{"compound": "O adsorbed on clean cubic TaN(100), coverage 5.2 nm⁻²", "system": "removal of one surface atom as NO(g), 0.77 nm² cell", "method": "RPBE//r²SCAN+rVV10", "remark": "not checked against measurements; a rebuilt layer, which a real surface needn't reach; an upper bound; r2SCAN+rVV10's magnetism here may be an artefact; the starting surface has a lower form", "removal energy of the most easily removed site found, with surface species providing any ligands [eV]": 7.33}
{"compound": "N vacancy near the interface of Si3N4 on polar GaN surfaces", "system": "1.8 Å into the amorphous Si3N4 from interface 2, the N face, (000-1), of GaN against Si3N4, at a site bonded to 3 Si", "method": "DFT-HSE06", "remark": "one site in one model", "total spin moment in charge state -1 [μB]": 0.00, "minimum silicon–silicon separation across the vacancy in the -1 charge state [angstrom]": 2.44}
{"compound": "otherwise H-covered Si(110)", "system": "band of the Si-Cl stretch of Cl bonded to Si (one mode per cell) at the reacting site after the step GeCl4(g) → GeCl3* + Cl* (at two bonded surface atoms (bare Si and bare Si)), 1.3 nm² cell", "method": "r²SCAN+rVV10", "remark": "the product may have lower forms", "harmonic vibrational wavenumber ν̃ [cm⁻¹]": 522, "ν̃_harm with H replaced by ²H [cm⁻¹]": 523}
{"compound": "bare Rh(111)", "system": "band of the antisymmetric Mo-O stretch of O bonded to Mo and Rh (one mode per cell) at the reacting site after the step MoO2Cl2 → MoO2Cl* + Cl*, 1.0 nm² cell", "method": "r²SCAN+rVV10", "remark": "the product may have lower forms", "mean bond distance of the stretching bonds [angstrom]": 1.761, "axial component of the bond's Cartesian interatomic force constant [eV/Å²]": 31.4}
{"compound": "amorphous form of In2O3", "system": "O atom (bonded to 4 In; 2.91 Å from the defect) at interstitial H (charge -1; as a hydroxyl; nearest metals In at 2.6 Å, In at 2.7 Å, In at 2.7 Å, In at 2.9 Å and In at 2.9 Å)", "method": "HSE06 on r²SCAN geometries", "remark": "such values missed their lab check; a learned potential made the glass; metals trap two of the electrons, and in HSE06 such forms are almost never as stable as charge +1; includes a lasting rearrangement of the glass", "electric quadrupole coupling constant C_Q of the O-17 nucleus [MHz]": -3.30}
{"compound": "the gas-phase abstraction Sn(CH3)4 + CF3 → Sn(CH2)(CH3)3 + CHF3", "method": "ωB97X-D3(BJ)", "internuclear separation of the reacting C–H bond in the first reactant [angstrom]": 1.10, "MBO(C–H) for the reacting bond in the first reactant": 0.95, "first reactant's Hirshfeld charge on tin [e]": 0.52, "partial charge on the reacting carbon atom of the first reactant (Hirshfeld) [e]": -0.26}
{"compound": "Si–F group in place of an Si–O• dangling bond near the interface of amorphous SiO2 on monolayer MoS2", "system": "3.4 Å into the amorphous SiO2 from interface 2", "method": "r²SCAN+rVV10", "remark": "one site in one model; shallow levels aren't counted", "charge state stable throughout the bandgap of single-layer MoS2 [e]": 0.00}
{"compound": "Ta(CH3)3Cl2* → Ta(CH3)2Cl2* + CH3* on H-precovered, Al-terminated Al3Ta(110) (17.2 H/nm²)", "system": "1.4 nm² cell", "method": "rev-vdW-DF2", "remark": "this method missed its lab check on clean surfaces' barriers; the surface itself rearranges; the layer rearranges into a higher form than its reference, and a lower one may exist; the search may have missed a lower arrangement of the layer; may include a further rebuilding of the surface; only an estimate, as no saddle converged; DFT didn't follow the whole path; the clean surface's value is doubtful; it binds differently on the clean surface", "change in transition-state energy from the clean surface, with both energies relative to the gas [eV]": 0.52}
{"compound": "Si–O bond cleavage in Si(OH)3-OH by F⁻ in aqueous solution", "system": "6 further explicit waters, etchant at 1 mol/L, an alternative to the lowest path found, associative path", "method": "r²SCAN-D4/SMD//B3LYP-D4", "remark": "this method missed its lab check", "Gibbs energy of activation at 25 °C taken as the largest increase from the reactants or any preceding minimum [kJ/mol]": 64.8}
{"compound": "V segregant at the Al-terminated Rh(111)/α-Al2O3(0001) coincidence interface", "system": "most stable interstitial site, one solute atom per 0.75 nm², matched at 3:1 surface cells, rotated by 30°, Al2O3 strained by -2.2% and -2.2%", "method": "DFT-r2SCAN", "remark": "not checked against measurements; an idealized interface, with no sites tried inside the Al2O3; the cell's two interfaces act on each other across the thin layer; the host has moments that may be an artifact", "segregation energy relative to a substitutional site in bulk Rh (negative = favorable segregation) [eV]": 0.80}
{"compound": "ZrO2:La (Pca2₁, 6.25% cation-site substitution, 1.56% of O sites vacant for charge balance)", "system": "(001) film at +1% biaxial strain, one quasi-random Zr30La2O63 cell, uniform polarization reversal with oxygen crossing the cation planes, through Pbcm", "method": "DFT (LDA)", "remark": "not checked against measurements", "polarisation switching barrier [meV per formula unit]": 126.1, "energy offset of the reversed-polarization state from the starting state, without dopant migration [meV per formula unit]": 4.5, "half of the polarisation reversal 2P_s along the c-axis [μC/cm2]": 66.2}
{"compound": "reaction Al(N(CH3)2)2* + CuCl* → Al(N(CH3)2)2Cl* + Cu* on Al/Cu-terminated θ-CuAl2(101)", "method": "rev-vdW-DF2", "remark": "this method missed its lab check", "E_TS − E_IS, with the reactants adsorbed separately as the initial state [eV]": 0.16}
{"compound": "amorphous In-Ga mixed oxide with a molar In-to-Ga ratio of 3:1", "system": "O atom (bonded to 3 In and 1 Ga; 3.49 Å from the defect) at interstitial H (charge +1; as a hydroxyl; nearest metals In at 2.5 Å, In at 2.7 Å, In at 2.9 Å, In at 3.2 Å and In at 3.3 Å)", "method": "DFT-r2SCAN", "remark": "not checked against measurements; a learned potential made the glass; without the cell's charged background, about 0.2 eV higher per unit of positive charge; with the core hole its sign may differ", "initial-state O 1s binding energy relative to the average for oxygen in the defect-free film [eV]": -0.15, "defect-induced initial-state shift in the O 1s binding energy of the same atom [eV]": -0.04}
{"compound": "wurtzite AlN", "space_group": "P63mc", "system": "Al on N's site, net spin 1 μB at charge +3 and 0 μB at charge +2, in a metastable form at charge +2", "method": "DFT-r2SCAN", "remark": "one charge is never the lowest (negative U); such energies were too low in their lab check", "E_em for electron capture at q = +3 (vertical, if radiative) [eV]": 2.09, "vertical photoionisation energy for electron release from charge state +2 [eV]": 3.74, "vertical emission energy for radiative capture of a hole by the defect in charge state +2 [eV]": 1.17, "vertical photoionization energy for hole emission from charge state +3 [eV]": 2.82}
{"compound": "wurtzite AlN(0001) capacitor with shorted TiC(110) electrodes", "system": "8 cation planes thick, rock-salt TiC strained to fit the film, single domain, planes counted from the interface that the polarization points away from", "method": "r²SCAN+rVV10", "remark": "not checked against measurements; an electrode reconstructed; an interface reacted", "out-of-plane polar displacement of cations relative to anions in cation layer 7 [angstrom]": 0.58, "out-of-plane polar displacement of cations relative to anions in cation layer 8 [angstrom]": 0.60}
{"compound": "added Cl atom at a regular Si-Si bond near the Si4O5N2/Si(001) interface", "system": "1.0 Å into the Si from interface 1", "method": "DFT-HSE06", "remark": "one site in one model; the defect moves or rebonds away from this site; its rebonding leaves an atom further out short of a bond", "total spin moment in charge state 0 [μB]": 1, "d(Cl–Si), shortest bond of the Cl atom, q = 0 [angstrom]": 2.123, "IAO charge of the Cl atom, charge state 0 [e]": -0.29, "max. Hirshfeld spin per atom (Si, q = 0) [μB]": 0.48}